DFT results

Task: estimate the RPBE result for the (10-11) surface of HfZrN (space group P3m1) (remark: on the ZrN side of (10−11), next to Hf and Zr, at a higher saddle than the lowest, with the bond at 1.84 Å).
Answer: RPBE energy of the N2 dissociation transition state relative to the gas-phase molecule and clean surface -1.906 eV

Task: estimate the RPBE result for the (112) surface of CeThSi4 (space group I-4m2) (remark: on (112), next to Ce, Si and Th, at a higher saddle than the lowest, with the bond at 1.97 Å).
Answer: RPBE energy of the N2 dissociation transition state relative to the gas-phase molecule and clean surface 1.141 eV